DFT results

r2SCAN run on dialuminum triselenide (Cc), (0 1 0) surface plane, d_slab = 6.7 Å finished: mean nearest-neighbor separation = 2.386 Å, slab thickness d between the centres of the outermost atoms = 4.136 Å, shortest nearest-neighbor distance = 2.359 Å